[optB88-vdW//rev-vdW-DF2] reaction of surface-bound C6H6 with one oxygen adatom to yield an adsorbed CCHCHCHCHCH ring and adsorbed OH on the (100) face of iridium (remark: the same calculation in rev-vdW-DF2 missed its lab check): activation barrier from the separately adsorbed reactants = 1.17 eV